DFT results

| formula | space group | method | calculated band gap [eV] |
|---|---|---|---|
| PbSiC2 | P3m1 | GW (G0W0@PBE) | 0.95 |